Simulation summary

otherwise Br-covered Si(001)-2×1, reaction GeH4(g) → GeH3* + H* (dissociative adsorption) at the two atoms of one dimer (bare Si and bare Si), 2.36 nm² cell by transition-state theory on rev-vdW-DF2//r²SCAN+rVV10 (remark: r2SCAN+rVV10 missed its lab check on barriers) => log10 of the rate of crossing the barrier in s⁻¹ (from the gas at 1 Torr, per free site, 400 °C) 4.4, log10 of the rate of crossing the barrier in s⁻¹ (from the gas at 1 Torr, per free site, 600 °C) 4.1, log10 of the rate of crossing the barrier in s⁻¹ (from the gas at 1 Torr, per free site, 800 °C) 3.9, log10 of the rate of crossing the barrier in s⁻¹ (from the gas at 1 Torr, per free site, 1000 °C) 3.8, log10 of the rate constant of crossing the barrier in s⁻¹ (from the adsorbed state, 400 °C) 10.6, log10 of the rate constant of crossing the barrier in s⁻¹ (from the adsorbed state, 600 °C) 11.0
hydroxylated (101) face of α-cristobalite (SiO2) bearing 4.9 Q³ silanols per nm², etch step (*O)2(*S)SiF + HF(g) → (*O)2SiF2 + *SH (HF breaking the Si-S back bond; S in place of one of the site's O neighbours), supercell cross-section 1.63 nm² by transition-state theory on HSE06-D3(BJ)//r²SCAN+rVV10 (remark: r2SCAN+rVV10 missed its lab check on barriers; a higher saddle may lie on the way) => log10 of the rate of crossing the barrier in s⁻¹ (from the gas at 1 Torr, per free site, 250 °C) -7.3, log10 of the rate of crossing the barrier in s⁻¹ (from the gas at 1 Torr, per free site, 600 °C) -3.4, log10 of the rate constant of crossing the barrier in s⁻¹ (from the adsorbed state, 25 °C) -15.4, log10 of the rate constant of crossing the barrier in s⁻¹ (from the adsorbed state, 250 °C) -3.4, log10 of the rate constant of crossing the barrier in s⁻¹ (from the adsorbed state, 600 °C) 3.0